## As3 Fe4 Nb4 Sb1 in P-43m
DFT (PBEsol) results
remark: doubtful
static dielectric constant: 41.7

## Be3HgS4 in P-43m
DFT (PBEsol) results
hole mass (harmonic mean over directions): 0.541 m_e
shear modulus (Hill average): 39.88 GPa
Young's modulus (Hill average): 103.6 GPa
highest zone-centre vibration of the computed cell: 554.8 cm⁻¹
energy of mixing from HgS and BeS in the F-43m structure: 99.54 meV/atom
Poisson's ratio (Hill average): 0.299

## Ag2 In1 Ti1 in Fm-3m
DFT (PBEsol) results
density of states within about 0.2 eV of the Fermi level: 0.590 states/eV per atom
mean Fermi velocity: 3.772 10⁵ m/s
shear modulus (Hill average): 27.09 GPa
Young's modulus (Hill average): 75.56 GPa
elastic constant C11: 123.2 GPa
elastic constant C12: 117.9 GPa

## B1 Ga1 P2 in P-4m2, (001) plane strained biaxially by -0.5%
DFT (PBEsol) results
volume: 15.3 Å³/atom